Simulation summary

## SiO2 [Fddd], neutral H interstitial, 36-atom cell
r²SCAN+D3(BJ) results
remark: doubtful: the cell's symmetry or starting geometry may have kept it from a lower structure
theoretical HOMO-LUMO gap: 0.000 eV

## ZnMgSe2 [P3m1, trigonal], neutral Zn self-interstitial, 36-atom simulation cell
HSE06@PBE results
remark: doubtful: the step to a band edge, which was taken from another method's bands, may not hold here
theoretical HOMO-LUMO gap: 0.759 eV

## cesium tetrabromopalladate [P4/mmm, tetragonal], substitutional Se impurity at the Br site, substitution level 1/16
HSE06@PBE results
theoretical HOMO-LUMO gap: 1.385 eV
total magnetization of the cell: 1 Bohr magnetons
max. atomic spin moment m_s: 0.329 Bohr magnetons

## GeSi2 [C2/m], neutral Ge-on-Si antisite (next to 2 Ge and 2 Si), under -3% of biaxial strain in the (001) plane ({311} on the underlying cubic axes), 36-atom cell
GFN1-xTB (tight binding) results
theoretical HOMO-LUMO gap: 0.000 eV

## InGa3Sb4 [P-43m]
PBE+D3(BJ) results
theoretical HOMO-LUMO gap: 0.000 eV

## Mo2SSe2Te [P3m1, trigonal], substitutional P impurity at the Te site (site 2 of 2), substitution level 1/6
DFT (LDA) results
theoretical HOMO-LUMO gap: 0.000 eV

## AlIn4As2Sb3 [Cm, monoclinic], neutral Al self-interstitial, 30-atom simulation cell
PBE+D3 results
theoretical HOMO-LUMO gap: 0.000 eV

## Pb3CdTe4 [R-3m], neutral Te interstitial, 32-atom cell
DFT (LDA) results
theoretical HOMO-LUMO gap: 0.000 eV

## Al6PAs5 [Pm, monoclinic], neutral antisite As on the Al sublattice (site 5 of 6), 24-atom simulation cell
HSE03 results
remark: doubtful: the step to a band edge, which was taken from another method's bands, may not hold here
theoretical HOMO-LUMO gap: 0.084 eV

## WSSe [P-3m1, trigonal], neutral W vacancy, 24-atom simulation cell
DFT-PBEsol results
remark: doubtful: the moment doesn't fit the electron count, so bands are partly filled on this k-mesh
theoretical HOMO-LUMO gap: 0.000 eV

## niobium monophosphide [I41md, tetragonal]
optB88-vdW results
theoretical HOMO-LUMO gap: 0.000 eV

## GaIn2AsSb2 [P3m1, trigonal]
SCAN results
theoretical HOMO-LUMO gap: 0.000 eV

## SiGe [P3m1, trigonal], neutral Si vacancy (site 3 of 6), 36-atom simulation cell
DFT-PBE results
theoretical HOMO-LUMO gap: 0.000 eV

## Bi3Te2S [P-3m1]
PBE+D3 results
theoretical HOMO-LUMO gap: 0.000 eV

## Ga3As2Bi [P1, triclinic], substitutional Zn impurity at the Ga site (site 5 of 6), substitution level 1/12
DFT (LDA) results
theoretical HOMO-LUMO gap: 0.000 eV

## SnPtS2Te2 [Cm], neutral Pt vacancy, 24-atom cell
DFT-PBEsol results
theoretical HOMO-LUMO gap: 0.000 eV

## Hg5CdTe6 [P31m, trigonal]
rSCAN results
theoretical HOMO-LUMO gap: 0.000 eV

## InAl6P7 [Cm], neutral Al vacancy (site 3 of 6), 42-atom cell
DFT (LDA) results
theoretical HOMO-LUMO gap: 0.000 eV

## Sc2YGaN4 [Pmmm], neutral Ga vacancy, 32-atom cell
DFT-r2SCAN results
remark: doubtful: the moment doesn't fit the electron count, so bands are partly filled on this k-mesh
theoretical HOMO-LUMO gap: 0.000 eV

## GeSi7 [Pm, monoclinic], neutral Si vacancy (site 4 of 7), 32-atom simulation cell
SCAN results
theoretical HOMO-LUMO gap: 0.000 eV

## Sb4SeTe5 [P2/m], Cl substituting for Se, 1 in 4
r²SCAN+D3(BJ) results
theoretical HOMO-LUMO gap: 0.000 eV

## SnPbSTe [R3m, rhombohedral], substitutional Bi impurity at the Te site, substitution level 1/7
DFT-PBEsol results
theoretical HOMO-LUMO gap: 0.000 eV

## ZrHf2SSe5 [P3m1, trigonal], substitutional Nb impurity at the Hf site (site 1 of 2), substitution level 1/14
BLYP results
theoretical HOMO-LUMO gap: 0.000 eV

## VRbCl3 [P63/mmc, hexagonal], substitutional S impurity at the Cl site, 5.56% S doping
DFT-r2SCAN results
theoretical HOMO-LUMO gap: 0.267 eV

## Si2GeSn [Pmm2, orthorhombic], biaxial ε_∥ = +2% on (001) ≡ {001}_tet
PW91 results
theoretical HOMO-LUMO gap: 0.057 eV

## laitakarite (Bi4Se3) [R-3m, rhombohedral], neutral antisite Se on the Bi sublattice (next to 6 Se), 28-atom simulation cell
PBEsol+D3 results
theoretical HOMO-LUMO gap: 0.000 eV

## Ba2Ge [Pnma, orthorhombic], substitutional Sn impurity at the Ge site, substitution level 1/8
DFT-PBEsol results
theoretical HOMO-LUMO gap: 0.000 eV

## Ga3In3P2As4 [P2, monoclinic], substitutional Si impurity at the P site, substitution level 1/4
PBE+D3(BJ) results
remark: doubtful: the cell isn't fully relaxed
theoretical HOMO-LUMO gap: 0.000 eV

## HfSiC2 [R3m, rhombohedral], substitutional In impurity at the Si site, substitution level 1/7
PBEsol0 results
theoretical HOMO-LUMO gap: 0.000 eV

## potassium lutetium sulfide [C2/m, monoclinic], substitutional P impurity at the S site, -1.5% (10-10) epitaxial strain, dopant fraction 1/18
r²SCAN0 results
theoretical HOMO-LUMO gap: 1.740 eV
total magnetization of the cell: 1 Bohr magnetons
max. atomic spin moment m_s: 0.468 Bohr magnetons

## CdGa4As4Se [Cm], Ge substituting for Ga (site 2 of 4), 1 in 12
DFT (LDA) results
theoretical HOMO-LUMO gap: 0.000 eV

## Ca3PI3 [Pm-3m, cubic], neutral I vacancy, 28-atom simulation cell
DFT-HSE06 results
theoretical HOMO-LUMO gap: 1.125 eV
total magnetization of the cell: 1 Bohr magnetons
max. atomic spin moment m_s: 0.054 Bohr magnetons